hydroxylated (101) face of α-cristobalite SiO2 with 4.9 OH nm⁻² present as single silanols, band of the antisymmetric C-H stretch of CH3 bonded to Si (4 modes per cell) at the reacting site after the step O-H* + SiMe3(NC4H8) → O-SiMe2(NC4H8)* + CH4, 1.6 nm² per periodic cell; rev-vdW-DF2 (remark: such values missed their lab check in r2SCAN+rVV10; the product may have lower forms); harmonic vibrational frequency (intensity-weighted average): 3017 cm^-1
Co_i in amorphous Al3O3N, midgap Fermi level; DD-PBE0 on r2SCAN geometries (remark: not checked against measurements; a learned potential made the glass); lowest-energy charge state: 1 e
interstitial hydrogen in amorphous indium gallium tin oxide (In:Ga:Sn = 1:1:1), per-site values, averaged; DD-PBE0 (remark: a learned potential made the glass; not checked against measurements); lowest single-step proton hopping barrier between O atoms, charge state +1: 0.82 eV
gas-phase adduct of RuCl4 with HCOOH preceding protonolysis to Ru(HCOO)Cl3 and HCl, total electron spin 0; ωB97X-D3(BJ); interatomic distance R(Ru-Cl) for the bond cleaved during the reaction: 2.20 Å; Ru-Cl Mayer bond order (bond broken by the reaction): 0.98; interatomic distance R(H-O) for the bond cleaved during the reaction: 0.98 Å; H-O Mayer bond order (bond broken by the reaction): 0.90; Ru-O internuclear distance for the bond formed in going from reactants to products: 2.22 Å; Mayer bond order of the new Ru–O bond made by the reaction: 0.28
AlN(0001) terminated by NH2 on 75 % and NH3 on 25 % of the top-layer Al atoms, one impact of a neutral 25 eV Ar atom, normally incident, straight-line path 0.88 Å from one H at a height of 0.5 Å above the top and 0.77 Å from a second H at a height of 0.3 Å above the top, Ts = 0 K, depth positive into the host from its highest atom, negative above; r2SCAN molecular dynamics (remark: one trajectory, not a mean); projectile nearest-neighbour distance after 110.2 fs: 2.21 Å; projectile nearest-neighbour distance after 138.3 fs: 1.99 Å; projectile nearest-neighbour distance after 159.3 fs: 2.40 Å; projectile nearest-neighbour distance after 177.6 fs: 2.52 Å; projectile nearest-neighbour distance after 195.2 fs: 3.21 Å
reaction H2O* + O* → 2 OH* on Al-terminated D023-ZrAl3(110); r2SCAN+rVV10//rev-vdW-DF2 (remark: not checked against measurements); surface reaction energy ΔE, each adsorbate in its own cell: -1.00 eV
germanium, (P(Ge) + Bi(Ge)) complex, ground-state structure at each charge state q; DFT (r2SCAN) (remark: the pair may not be bound); (0/2+) CTL above the VBM: 0.07 eV; pressure coefficient of the (+2/0) transition level relative to the valence band maximum: -12 meV/GPa; pressure coefficient of the energy separation from the (+2/0) level up to the CBM: 59 meV/GPa
GaAs (F-43m), Ti on Ga's site at the Ga core of the 30° Shockley partial, Burgers vector 1/6⟨112⟩, line along ⟨110⟩, glide plane (111), core structure: glide set, with its core atoms paired along the line, one defect per 16.0 Å of line; HSE06 on r2SCAN geometries (remark: not checked against measurements); stable q (core site, EF − EV = Eg/2): 0.00 e; most stable charge state in the bulk with the Fermi level at mid-gap: 0.00 e; charge transition level ε(+1/0) in the bulk, relative to the VBM: 0.29 eV; charge transition level ε(0/-1) in the bulk, relative to the VBM: 1.17 eV
a-InGaZnO (In:Ga:Zn = 2:1:3), Ga atom (bonded to 4 O; 2.91 Å from the defect) at an O vacancy holding one H (charge -1; as H on metal; the missing O was bonded to 2 In and 2 Zn; nearest metals In at 1.4 Å, In at 2.3 Å, Zn at 2.4 Å, Zn at 3.1 Å and Zn at 3.1 Å); LAK on r2SCAN geometries (remark: such values missed their lab check; a learned potential made the glass; it may ionize in a larger cell; metals trap two of the electrons, and in HSE06 such forms are almost never as stable as charge +1); ⁷¹Ga quadrupolar coupling constant C_Q: 19.5 MHz
reaction MoO2Cl2(g) + 5 SiH2I2(g) → MoSi2(s) + SiCl2(g) + 2 SiO(g) + 5/2 H2(g) + 5 HI(g) + 5 I(g); ωB97M-V with measured sublimation enthalpies and rev-vdW-DF2's formation energy of the solid (remark: this method missed its lab check); 298 K reaction enthalpy: 11.05 eV
fluorinated bixbyite In2O3(111), with 3.4 F per nm², ligand transfer F* + SiCl4 → Cl* + SiFCl3, which hands Cl to a top In atom (originally bonded to 3 O and 3 F), 1.78 nm² cell; HSE06-D3(BJ)//r2SCAN+rVV10 (remark: not checked against measurements; the reagent may bind far more strongly at the surface's O); adsorption energy of the reactant in the initial state, negative when bound: -0.59 eV
orthorhombic dinickel silicide (Pnma), In diffusion via vacancies, substitutional on the Ni site, paired with a Ni vacancy, b < a < c setting; RPBE on r2SCAN geometries (remark: the same calculation in r2SCAN missed its lab check); Ea for diffusion at constant cv: 0.86 eV
In-Ga-O in the amorphous phase (In:Ga at. ratio 1:5), O atom (bonded to 1 In and 2 Ga; 3.26 Å from the defect) at interstitial H (charge -1; as a hydroxyl; nearest metals Ga at 2.4 Å, In at 2.6 Å, Ga at 2.7 Å, Ga at 2.9 Å and Ga at 2.9 Å); DFT (r2SCAN) (remark: such values missed their lab check; a learned potential made the glass; metals trap two of the electrons, and in HSE06 such forms are almost never as stable as charge +1); ¹⁷O quadrupole coupling constant (C_Q): 6.31 MHz; quadrupolar asymmetry parameter ηQ: 0.69
amorphous In-Ga-Zn oxide (In:Ga:Zn = 1:4:1), O atom (bonded to 2 Ga and 1 Zn; to 3 Ga without the defect; 2.97 Å from the defect) at interstitial H (charge -1; as a hydroxyl; nearest metals Ga at 2.5 Å, Ga at 2.5 Å, Ga at 2.7 Å, Ga at 2.9 Å and Zn at 2.9 Å); DFT (r2SCAN) (remark: such values missed their lab check; a learned potential made the glass; metals trap two of the electrons, and in HSE06 such forms are almost never as stable as charge +1; includes a lasting rearrangement of the glass); ¹⁷O quadrupole coupling constant (C_Q): 6.83 MHz; quadrupolar asymmetry parameter ηQ: 0.50
orthorhombic rhodium silicide (Pnma), Br(i) center, Br_Si plus the kicked-out Si atom, p_HBr = p_H2 = 1 bar, competing compounds not considered; DFT (r2SCAN) (remark: not checked against measurements; the lowest interstitial has a host atom off its site, which may take a high barrier to reach; the small cell strains the interstitial, raising its energy); common logarithm of the equilibrium Br-to-host atom ratio in solid solution at 100 °C: -88.0; common logarithm of the equilibrium Br-to-host atom ratio in solid solution at 400 °C: -51.0; common logarithm of the equilibrium Br-to-host atom ratio in solid solution at 800 °C: -33.7
amorphous Ga-Zn oxide (Ga:Zn = 1:5), O atom (bonded to 4 Zn at 1.95 to 2.06 Å) (the lower in coupling of 2 such), defect-free, quenched sample 6; r2SCAN with semicore states (remark: such values missed their lab check; a learned potential made the glass); ¹⁷O quadrupole coupling constant (C_Q): -1.67 MHz
a-HfO2 (6.7 OH/nm²), Cl atom (in Cl2Hf; bonded to Hf; accepting an H bond from O) of the adsorbed product of the step O-H* + O-HfCl3* → (O)2HfCl2* + HCl (earlier: HfCl4 binds at O-H and loses Cl as HCl), adsorbate coverage of 0.84 per nm²; r2SCAN+rVV10 (remark: one small patch, and a learned potential made the glass; the product may have lower forms); length of the Cl–Hf bond: 2.42 Å; accepted H-bond length (H···acceptor, O donor): 2.57 Å; height relative to the topmost heavy atom of the surface before adsorption: 0.8 Å
amorphous In-Ga-Zn oxide (In:Ga:Zn = 2:3:1), O atom (bonded to 2 In and 2 Ga at 1.90 to 2.30 Å), defect-free, quenched sample 6; r2SCAN with semicore states (remark: such values missed their lab check; a learned potential made the glass); ¹⁷O quadrupole coupling constant (C_Q): 2.96 MHz
[VO(C6H5O7)(OH)(H2O)]⁻(aq), distorted octahedral, singlet, ligand bound by 1 alcohol O and 2 carboxyl O, protonated at carboxyl O; ligand, in any protonation state: citrate; B3LYP-D4/C-PCM with no outer waters; maximum harmonic vibrational wavenumber: 3804 cm^-1
interstitial oxygen in amorphous indium gallium zinc oxide (In:Ga:Zn = 1:2:1), per-site values, averaged; HSE06 + transition-state theory with r2SCAN prefactors (remark: a learned potential made the glass; not checked against measurements; it may sooner change its charge at some sites; a lower hop is often missed); log₁₀(k/s⁻¹) for the lowest-barrier hop of the excess oxide ion, q = -2, 100 °C: 1.2; log₁₀(k/s⁻¹) for the lowest-barrier hop of the excess oxide ion, q = -2, 250 °C: 4.6; log₁₀(k/s⁻¹) for the lowest-barrier hop of the excess oxide ion, q = -2, 400 °C: 6.6
the aqueous cleavage of the Si-N bond of Si(OH)3-NHSiH3 (a cluster model of silicon nitride) by HF2⁻, 2 further explicit waters, etchant at 1 mol/L, associative path; ωB97M-V/SMD//B3LYP-D4 (remark: this method missed its lab check); E_elec(PC) rel. to isolated reactants: -88.6 kJ/mol
Ga-Zn-O in the amorphous phase (Ga:Zn at. ratio 5:1), O atom (bonded to 1 Ga and 2 Zn; 3.18 Å from the defect) at an O vacancy (charge +2; the missing O was bonded to 3 Ga; nearest metals Ga at 2.3 Å, Ga at 2.3 Å, Ga at 2.9 Å, Ga at 3.0 Å and Zn at 3.3 Å); DFT (r2SCAN) (remark: not checked against measurements; a learned potential made the glass; includes a lasting rearrangement of the glass; without the cell's charged background, about 0.2 eV higher per unit of positive charge; with the core hole its sign may differ); initial-state contribution to the O 1s binding energy shift from the average over O atoms in the defect-free film: -0.45 eV; initial-state ΔBE(O 1s) vs. the same atom without the defect: 0.08 eV
an O vacancy with 2 N in place of 2 O beside it near the interface of amorphous HfO2 on amorphous In2O3, 0.6 Å into the amorphous In2O3 from interface 1; HISS (remark: one site in one model; the glass itself may hold the carrier; the defect moves or rebonds away from this site; includes a wider rearrangement of the stack; an unsure charge correction; the same calculation in HSE06 missed its lab check); (+6/+3) charge transition level above the VBM of amorphous In2O3: 2.33 eV
extra Y atom in porous organosilicate glass (SiCOH) with two methyl groups to three Si, q = +1, mean over supercells; HSE06 on r2SCAN geometries (remark: not checked against measurements; the glass is a bond-switching model; a saddle is unconfirmed; a lower path may be missing); energy barrier to migrate 10 Å from the most stable site: 5.15 eV